Computed values

## ordered AlSb0.5As0.5 (space group P-4m2, tetragonal), Mn-for-Al substitution
r²SCAN+rVV10 with HSE06 band edges results
emission width at 300 K (electron capture at charge 0): 0.23 eV

## (010) AgLa2F8 surface (space group C2/m, monoclinic), F termination above La
r2SCAN results
filled surface states above valence top: 0.23 eV
tensile surface stress averaged over directions: 0.9 N/m

## L1₂-ordered AgPt3, dilute-limit Pd incorporation
r2SCAN results
remark: it replaces Ag
heat of solution at saturation: -0.29 eV
change of volume: -1.9 Å³ per solute atom

## h-BN, complex of a B vacancy and a N vacancy
r2SCAN results
remark: the host may rearrange around v_B–v_N(+1)
transition level above valence band (+1/0): 0.07 eV